First-principles data

NbW2S3Se3 (space group P3m1), neutral W vacancy (VW) (site 2 of 2), 36 atoms per supercell, pure elements as reference by r2SCAN+SOC (remark: doubtful: it includes the strain energy of another functional's geometry) → formation enthalpy 5.06 eV
In2PAs (space group Pca21), neutral As antisite on the In site (AsIn) (next to 1 As and 3 P), 32 atoms per supercell, pure elements as reference by r2SCAN+SOC (remark: doubtful: it includes the strain energy of another functional's geometry) → formation enthalpy 1.43 eV
WTi5C4Si2 (space group P3m1), neutral Si vacancy (next to 3 Ti and 3 W), 48-atom cell, from the pure elements by r2SCAN+SOC (remark: doubtful: it includes the strain energy of another functional's geometry) → formation enthalpy 1.76 eV
Ga3Al3NAs5 (space group Pm), neutral Al antisite on the As site (AlAs) (site 1 of 5), 24 atoms per supercell, pure elements as reference by HSE06 hybrid DFT (remark: doubtful: it includes the strain energy of another functional's geometry) → formation enthalpy 3.54 eV
RbIrPoO6 (space group P312), neutral Po interstitial, 27-atom cell, from the pure elements by DFT-LDA (remark: doubtful: it includes the strain energy of another functional's geometry) → formation enthalpy 0.07 eV
MnCu3Te4 (space group P-43m), neutral Cu-on-Mn antisite, 32-atom cell, from the pure elements by PET-OMat-S (machine-learned potential) → formation enthalpy 0.90 eV
Ti2Pt2Pd (space group P4/mbm), neutral Ti vacancy (VTi), 30 atoms per supercell, pure elements as reference by HSE06 hybrid DFT (remark: doubtful: it includes the strain energy of another functional's geometry) → formation enthalpy 3.42 eV
Sc4RhPdGa2 (space group R-3m), neutral Rh vacancy (VRh), 32 atoms per supercell, pure elements as reference by DFT (PBEsol) (remark: doubtful: the cell's symmetry or starting geometry may have kept it from a lower structure) → formation enthalpy 2.18 eV
CaCu11Si (space group P-1), neutral Si antisite on the Cu site (SiCu) (next to 8 Cu and 2 Si), 26 atoms per supercell, pure elements as reference by vdW-DF2 (remark: doubtful: it includes the strain energy of another functional's geometry) → formation enthalpy 0.84 eV
Au3Ag12In (space group P4/mmm), neutral In-on-Ag antisite (site 4 of 5), 32-atom cell, from the pure elements by r2SCAN meta-GGA → formation enthalpy -0.28 eV
Co6ZrSi4 (space group P-6m2), neutral Co vacancy (VCo) (12-fold site), 33 atoms per supercell, pure elements as reference by PET-OMat-S (machine-learned potential) → formation enthalpy 1.74 eV
Cd2Sn2PSb3 (space group C2), neutral Cd vacancy (VCd), 32 atoms per supercell, pure elements as reference by MACE-MPA-0 (machine-learned potential) → formation enthalpy 1.01 eV